Within rev-vdW-DF2//r2SCAN+rVV10, the etch step (*Ge)(*Si)(*SiH)GeH + HF(g) → (*Si)(*SiH)GeHF + *GeH (HF breaking the Ge-Ge back bond) on Si0.5Ge0.5(100)-(2×1):H (one H per dimer atom) (Ge bound before reaction to one H (1.54 Å), two Si (2.40 and 2.46 Å) and another Ge (2.44 Å), of which the 2.44 Å bond breaks, 1.22 nm² in-plane cell) (remark: r2SCAN+rVV10 missed its lab check on barriers; one random arrangement of the alloy) is found to have an E_act (adsorbed reactants → TS) of 1.64 eV, a saddle-point energy relative to the separated-reactant asymptote of 1.44 eV and an E_a (reverse) of 0.95 eV. The etch step (*Si)(*SiH)2Si• + HBr(g) → (*Si)(*SiH)2SiBr + H(g) (the dangling bond taking Br from HBr) on H/Si(110) at a coverage of one H on every top-layer Si atom (in-plane cell area of 1.25 nm²) was studied in rev-vdW-DF2//r2SCAN+rVV10 (remark: r2SCAN+rVV10 missed its lab check on barriers; a lower path may exist; no saddle was found; semilocal DFT tends to lower or remove radicals' barriers), where its E_act (adsorbed reactants → TS) equals 0.72 eV. The etch step (*CH2)Si(CH3)3 + H2O(g) → *CH3 + Si(CH3)3(OH)(g) (H2O breaking the last Si-C back bond) on SiO2(101) surface in the α-cristobalite phase with a silanol number of 4.9 OH/nm² (single silanols) (in-plane cell area of 1.63 nm²) was studied in HSE06-D3(BJ)//r2SCAN+rVV10 with a CCSD(T) cluster correction (remark: r2SCAN+rVV10 missed its lab check on barriers), where its E_act (adsorbed reactants → TS) equals 2.33 eV, its saddle-point energy relative to the separated-reactant asymptote equals 1.71 eV and its ΔE‡_rev (adsorbed products → TS) equals 3.05 eV. The reaction SiHCl2* → SiHCl* + Cl* (decomposition of an adsorbed fragment; the group's Cl moves to a surface Ge atom that is bonded to its site, and its Si atom bonds to a surface Ge atom that is bonded to its site) at neighbouring atoms of two dimers in one row (Ge-SiHCl2 and Ge-H) on (001)-(2×1) surface of Ge, clean away from the reaction site (surface supercell of 2.56 nm²) was studied in HSE06-D3(BJ)//r2SCAN+rVV10 (remark: r2SCAN+rVV10 missed its lab check on barriers; a state with two lone dangling bonds may have a lower, spin-polarized form; the reference surface relaxed to a lower form), where its activation energy barrier (E_a) equals 0.93 eV and its energy barrier of the reverse step equals 0.58 eV. The etch step *TaO + *F → TaOF(g) (the Ta is an adatom, and takes F from the terrace) on Ta(110) + 3.3 F nm⁻² (terrace) (cell area 1.23 nm²) was studied in RPBE//r2SCAN+rVV10 (remark: not checked against measurements; a higher saddle may lie on the way), where its forward activation energy equals 0.58 eV, its barrier for the reverse step, starting from the adsorbed products equals 0.98 eV and its E_a,overall (largest rise from any state to a later one, incl. desorption) equals 4.13 eV. Within rev-vdW-DF2//r2SCAN+rVV10, the reaction AlCl3(g) → AlCl2* + Cl* (dissociative adsorption) at the two atoms of one dimer (bare Si and bare Si) on otherwise H-terminated 3C-SiC(001)-(2×1) surface (surface supercell of 1.52 nm²) (remark: r2SCAN+rVV10 missed its lab check on barriers; a higher saddle may lie on the way; the saddle covers only a later part of the step) is found to have an E_a (relative to the path's starting point) of 0.03 eV and a ΔE_TS with reactants at infinite separation as reference of -2.55 eV. The etch step CH2F2(g) → CH2F (on 1 Al and 1 O) + F (on 1 Al) (CH2F2 breaking its C-F bond) on amorphous Al2O3 (bare surface) (in-plane cell area of 1.11 nm²) was studied in HSE06-D3(BJ)//r2SCAN+rVV10 (remark: not checked against measurements; one patch of a glass that a learned potential made), where its E_act (adsorbed reactants → TS) equals 1.28 eV, its saddle-point energy relative to the separated-reactant asymptote equals 0.60 eV and its E_a (reverse) equals 3.24 eV. The reaction Si-Si + NH3 → Si-NH2 + H-Si of one molecule with one Si-Si bond in Si-rich hydrogenated amorphous silicon nitride (a-SiN:H, 13 at.% H, Si52N56H16 supercell) (one bond (d = 2.37 Å) picked for its low-lying product, attacked Si with 3 N and 1 Si neighbours, leaving Si with 3 N and 1 Si neighbours at 98°, 98°, 117° to the bond) was studied in r2SCAN on r2SCAN+rVV10 geometries (remark: barely checked against measurements; the glass is a bond-switching model; other bonds change too; probably about 0.2 eV too low, to judge by coupled cluster on molecules; includes the molecule's move from another atom, where it may react more easily), where its energy barrier relative to the most stable pre-reaction complex at the bond equals 1.86 eV. Within r2SCAN+rVV10, the reaction Ga(CH3)3(g) + H* → Ga(CH3)2* + CH4(g) (exchange with a surface group; the molecule's C atom bonds to the surface group's H atom, and the rest of the molecule stays on the surface) at a surface P atom on H-covered GaP(001), 2×2 reconstructed (1.18 nm² periodic cell with one H atom on every dimer) (remark: not checked against measurements) is found to have a barrier height referenced to the adsorbed state of 0.92 eV, a ΔE_TS with reactants at infinite separation as reference of 0.02 eV and an E_a,overall incl. desorption (largest energy increase from any state to a later one) of 0.92 eV. The reaction Si-N + HBr → Si-Br + H-N of one molecule with one Si-N bond in glassy Hf2Si2O5N2 (at the bond with the lowest TS energy found) was studied in r2SCAN on r2SCAN+rVV10 geometries (remark: barely checked against measurements; a learned potential made the glass; probably about 0.2 eV too low, to judge by coupled cluster on molecules; the search is unsure in glasses with a metal; the molecule may have easier ways to react; the attacked bond doesn't fully break; a higher saddle may lie on the way; includes the molecule's move from another atom, where it may react more easily), where its energy barrier relative to the most stable pre-reaction complex at the bond equals 0.41 eV. The reaction Si-O + NH3 → Si-NH2 + H-O of one molecule with one Si-O bond in borosilicate glass (Si30B8O72 model, Si:B = 15:4) (at the bond with the lowest TS energy found) was studied in r2SCAN on r2SCAN+rVV10 geometries (remark: barely checked against measurements; the glass is a bond-switching model; probably about 0.2 eV too low, to judge by coupled cluster on molecules), where its energy barrier relative to the most stable pre-reaction complex at the bond equals 0.57 eV. The reaction NH2* + H2O2 → OOH* + NH3 (surface group's replacement) on amorphous Si3N4 with 4.3 NH2 and 4.3 NH per nm² (simulation cell of area 1.16 nm²) was studied in RPBE//r2SCAN+rVV10 (remark: not checked against measurements; its edge-sharing tetrahedra may be unusually reactive; one patch of a glass that a learned potential made), where its E_act (adsorbed reactants → TS) equals 1.23 eV, its saddle-point energy relative to the reactant asymptote equals 0.93 eV and its ΔE‡_rev (adsorbed products → TS) equals 1.22 eV.